Compound, Symmetry, Case, Functional, Work function Φ [eV]
rhombohedral Ti2CAs, R-3m, "(11-20) surface, t_film = 7.9 Å", DFT (LDA), 4.37